compound & symmetry & theory & formation energy from the elements [eV atom⁻¹] \\
\hline
LuSbTe & P4/nmm & PBEsol & -1.00 \\
YScB4 & Pmmm, no. 47 & r2SCAN & -0.74 \\
NbRe2 & P-3m1 & r2SCAN & -0.08 \\
AuCdPb & F-43m, no. 216 & r2SCAN & -0.15 \\